Calculated properties

HSE gives trigonal SrSnTeO$_{6}$ in P312 a volume of 14.6 Å³ per atom.
rev-vdW-DF2 predicts that monoclinic Na$_{2}$Cd$_{2}$TeO$_{6}$ in C2/m has a magnetic moment of 0.00 μB per atom.
r2SCAN, Reuss's bound at 300 K predicts that trigonal NaSrCu in P$\bar{3}$m1 has a Reuss bulk modulus at 300 K by r2SCAN of 10.9 GPa.
HSE predicts that Ca5Bi6O8Cl12 in Immm has a calculated least direct gap of 4.39 eV, a density of 4.93 g/cm³ and an energy above competing phases of -12 meV/atom.